amorphous SiO2 surface bearing 4.1 OH groups per nm², reaction O-H* + AlMe2(OiPr) → O-AlMe(OiPr)* + CH4 (AlMe2(OiPr) = isopropoxodimethylaluminium) at a full inhibitor layer of (dimethylamino)trimethylsilane (bound by SiMe3(NMe2) + H* → SiC3H9* + C2H7N; 2.8 per nm²), less one molecule per cell,, 1.45 nm² periodic slab, gas held at 10 Pa / transition-state theory on HSE06-D3(BJ)//r²SCAN+rVV10 (remark: not checked against measurements; an unconfirmed saddle; one patch of a glass that a learned potential made; the separated products may be too high; the slab has a lower form; with estimated vibrations) / base-10 logarithm of the per-site net rate in s⁻¹ at 150 °C, assuming no competing reactions 2.1 / base-10 logarithm of the per-site net rate in s⁻¹ at 250 °C, assuming no competing reactions 1.2 / base-10 logarithm of the per-site net rate in s⁻¹ at 350 °C, assuming no competing reactions 0.5
bare W(110), reaction Hf(NMe2)4 → Hf(NMe2)3* + NMe2* (Hf(NMe2)4 = tetrakis(dimethylamido)hafnium) at a full inhibitor layer of diethyl sulfide (bound by Et2S → C2H5S* + C2H5*; 2.7 per nm²), less one molecule per cell,, 1.48 nm² cell, gas at 10 Pa / transition-state theory on optB88-vdW//r²SCAN+rVV10 (remark: not checked against measurements; from a constrained structure, not a true saddle; the inhibitors move aside, over an unknown barrier; the product can fall back, so it assumes a further step that takes 1 s; the top may be a constrained point on the way into the layer; with estimated vibrations) / base-10 logarithm of the per-site net rate in s⁻¹ at 150 °C, assuming no competing reactions -13.0 / base-10 logarithm of the per-site net rate in s⁻¹ at 250 °C, assuming no competing reactions -14.3 / base-10 logarithm of the per-site net rate in s⁻¹ at 350 °C, assuming no competing reactions -15.1
bare Ru(0001), reaction HfCl4 → HfCl3* + Cl* at a full inhibitor layer of 1,2,4-triazole (bound by triazole → C2H3N3*; 3.8 per nm²), less one molecule per cell,, 1.57 nm² cell, gas at 10 Pa / transition-state theory on rev-vdW-DF2//r²SCAN+rVV10 (remark: not checked against measurements; an unconfirmed saddle; the inhibitors move aside, over an unknown barrier; with estimated vibrations) / base-10 logarithm of the per-site net rate in s⁻¹ at 150 °C, assuming no competing reactions 4.0 / base-10 logarithm of the per-site net rate in s⁻¹ at 250 °C, assuming no competing reactions 3.6 / base-10 logarithm of the per-site net rate in s⁻¹ at 350 °C, assuming no competing reactions 3.2
amorphous Si3N4 with 4.3 F and 4.3 NH per nm², reaction RuO4 → RuO4* (in which the surface's N-Si bond parts), 1.16 nm² cell, gas at 10 Pa / transition-state theory on r²SCAN+rVV10 (remark: this method missed its lab check on sticking probabilities; its edge-sharing tetrahedra may be unusually reactive; one patch of a glass that a learned potential made; the product can fall back, so it assumes a further step that takes 1 s; the slab has a lower form; with estimated vibrations) / base-10 logarithm of the per-site net rate in s⁻¹ at 150 °C, assuming no competing reactions -9.1 / base-10 logarithm of the per-site net rate in s⁻¹ at 250 °C, assuming no competing reactions -9.9 / base-10 logarithm of the per-site net rate in s⁻¹ at 350 °C, assuming no competing reactions -10.4 / base-10 logarithm of the per-site net rate in s⁻¹ at 450 °C, assuming no competing reactions -10.8
clean (110) facet of Mo, reaction [C5H14NSi]* + HfCl4 → Cl* + [C5H14NSi]HfCl3* at a full inhibitor layer of (dimethylamino)trimethylsilane (bound by SiMe3(NMe2) → SiC5H14N* + ½ H2; 2.0 per nm²), 1.54 nm² periodic slab, gas held at 10 Pa / transition-state theory on rev-vdW-DF2//r²SCAN+rVV10 (remark: not checked against measurements; the product can fall back, so it assumes a further step that takes 1 s; with estimated vibrations) / base-10 logarithm of the per-site net rate in s⁻¹ at 150 °C, assuming no competing reactions -15.6 / base-10 logarithm of the per-site net rate in s⁻¹ at 250 °C, assuming no competing reactions -15.2 / base-10 logarithm of the per-site net rate in s⁻¹ at 350 °C, assuming no competing reactions -14.8
clean (111) facet of Cu, reaction [C4H9S]* + CoCp2 → C5H5* + [C4H9S]Co(C5H5) (CoCp2 = bis(cyclopentadienyl)cobalt) at a full inhibitor layer of butanethiol (bound by BuSH → C4H9S* + ½ H2; 6.1 per nm²), 1.48 nm² periodic slab, gas held at 10 Pa / transition-state theory on rev-vdW-DF2//r²SCAN+rVV10 (remark: not checked against measurements; an inhibitor lifts off the surface, over an unknown barrier; from a constrained structure, not a true saddle; the final products' energy is unknown; with estimated vibrations) / base-10 logarithm of the per-site net rate in s⁻¹ at 150 °C, assuming no competing reactions -47.7 / base-10 logarithm of the per-site net rate in s⁻¹ at 250 °C, assuming no competing reactions -38.9 / base-10 logarithm of the per-site net rate in s⁻¹ at 350 °C, assuming no competing reactions -32.8
amorphous HfO2 with 6.7 OH per nm², reaction [C2H5O]* + Ru(EtCp)2 → EtCp* + [C2H5O]Ru(EtCp) (Ru(EtCp)2 = bis(ethylcyclopentadienyl)ruthenium) at a full inhibitor layer of ethanol (bound by EtOH + OH* → C2H5O* + H2O; 5.9 per nm²), less one molecule per cell,, 1.19 nm² cell, gas at 10 Pa / transition-state theory on rev-vdW-DF2//r²SCAN+rVV10 (remark: not checked against measurements; from a constrained structure, not a true saddle; one patch of a glass that a learned potential made; the final products' energy is unknown; with estimated vibrations) / base-10 logarithm of the per-site net rate in s⁻¹ at 150 °C, assuming no competing reactions -58.9 / base-10 logarithm of the per-site net rate in s⁻¹ at 250 °C, assuming no competing reactions -48.0 / base-10 logarithm of the per-site net rate in s⁻¹ at 350 °C, assuming no competing reactions -40.6
amorphous Al2O3 surface bearing 7.2 OH groups per nm², reaction [C5H7O2]* + AlMe2(OiPr) → Me* + [C5H7O2]AlMe(OiPr)* (AlMe2(OiPr) = isopropoxodimethylaluminium) at a full inhibitor layer of acetylacetone (enol) (bound by Hacac + OH* → C5H7O2* + H2O; 3.6 per nm²), 1.11 nm² periodic slab, gas held at 10 Pa / transition-state theory on rev-vdW-DF2//r²SCAN+rVV10 (remark: not checked against measurements; a higher saddle may lie on the way; a product has no bond to the surface, and might desorb; an unconfirmed saddle; one patch of a glass that a learned potential made; the slab has a lower form; with estimated vibrations) / base-10 logarithm of the per-site net rate in s⁻¹ at 150 °C, assuming no competing reactions -15.2 / base-10 logarithm of the per-site net rate in s⁻¹ at 250 °C, assuming no competing reactions -13.1 / base-10 logarithm of the per-site net rate in s⁻¹ at 350 °C, assuming no competing reactions -11.7